DFT results

* GaCoF6 [R-3]: PBEsol+U spin polarisation near the Fermi level -100 %, largest spin moment on one atom 3.300 μB
* Mn2AlGaN [P4/mmm]: GGA-PBEsol spin polarisation near the Fermi level -13.85 %, shear modulus (Hill average) 52.35 GPa, Young's modulus (Hill average) 137.2 GPa, elastic constant C11 199.1 GPa, elastic constant C12 55.69 GPa, elastic constant C13 80.82 GPa
* RhPt5Ni4 [P4/mmm]: r²SCAN spin polarisation near the Fermi level -51.95 %, largest spin moment on one atom 0.978 μB
* FeWS2Se2 [C2/m], cell parameters taken from SnWS2Se2: r²SCAN+rVV10 (remark: doubtful) spin polarisation near the Fermi level -22.42 %
* VCo4Ge6 [I-42m]: r²SCAN spin polarisation near the Fermi level 38.24 %, largest spin moment on one atom 2.553 μB
* Fe7InN2 [P4/mmm]: r²SCAN spin polarisation near the Fermi level -66.67 %, largest spin moment on one atom 2.949 μB
* FePb4 [P4/mcc]: DFT-LDA spin polarisation near the Fermi level -20.72 %, largest spin moment on one atom 1.889 μB
* HfPtVS6 [P312]: r²SCAN+D3(BJ) spin polarisation near the Fermi level 99.78 %, largest spin moment on one atom 1.246 μB
* MnRu5Si4 [P4/mmm]: mBEEF (remark: not the ground state; doubtful) spin polarisation near the Fermi level 53.54 %
* Y3TiCo8 [R3m], P = 2.5 GPa: r²SCAN (remark: doubtful) spin polarisation near the Fermi level -50.06 %, largest spin moment on one atom 1.501 μB
* WCoPt2 [I4/mmm], in the ferromagnetic phase: GGA-PBEsol spin polarisation near the Fermi level -26.21 %, largest spin moment on one atom 0.552 μB
* LaY2Co4Ga2 [C2/m]: TASK spin polarisation near the Fermi level -33.14 %, largest spin moment on one atom 1.639 μB